First-principles data

crystal	symmetry	system	method	Einstein wavenumber ν̃_E in the stiffest direction with the remaining atoms held fixed [1/cm]	single-atom vibrational frequency along the axis of intermediate stiffness with all other atoms frozen [1/cm]	Einstein wavenumber along the softest principal axis (all other atoms fixed) [1/cm]
zincblende Si₀.₅Ge₀.₅	F4̄3m	(Oᵢ + B(Ge)) complex, an ordered alloy, charge -1, Cs symmetry, atom: the defect's B, with 1 O and 3 Si as neighbours	r²SCAN	806	549	539